Computed values

Compound & Space group & Method & Remark & Formation energy [eV/atom] \\
\hline
SeTeZn$_2$ & Pmc2$_1$ & r²SCAN & doubtful: it includes the strain energy of another functional's geometry & -0.69 \\